{"compound": "free-standing (001) slab of polar orthorhombic (Pca21) Hf0.5Zr0.5O2 with 6 cation layers", "system": "polar axis c, Hf and Zr in alternate planes, with 1 × (O replaced by NH) on each face per 26 Å² cell, faces named by its polarization as cut", "method": "PBEsol on r²SCAN+rVV10 geometries", "remark": "not checked against measurements; the film left that phase as it relaxed, and what it became depends on the search; sensitive to the arrangement of H", "difference in vacuum energy level, positively poled face minus negatively poled face [eV]": 0.30}
{"compound": "free-standing (101) slab of polar orthorhombic (Pca21) HfO2 with 8 cation layers", "system": "c-axis polarization, substitution of 2 F for one O on both sides of the slab (1 per side, cell area 36 Å²)", "method": "HSE06 on r²SCAN+rVV10 geometries", "remark": "not checked against measurements; it may have no barrier to the lower form; only metastable", "difference in vacuum energy level, positively poled face minus negatively poled face [eV]": -2.47, "IE shift vs. bare film (from bulk E_v, avg. of both faces) [eV]": 1.94}
{"compound": "free-standing (011) slab of polar orthorhombic (Pca21) ZrO2 with 6 cation layers", "system": "P along c, adsorption of 1 OH⁻ on the P+ surface and 1 H⁺ on the P− surface per 38 Å²", "method": "r²SCAN on r²SCAN+rVV10 geometries", "remark": "not checked against measurements; sensitive to the arrangement of H", "difference in vacuum energy level, positively poled face minus negatively poled face [eV]": 1.03}